When Cs2SrI3Cl [#71] (at the lattice parameters of Cs2CaI3Cl) is calculated with r²SCAN+D4 (remark: without LO-TO splitting), the highest phonon wavenumber at q = 0 (without LO–TO splitting) is 328 1/cm.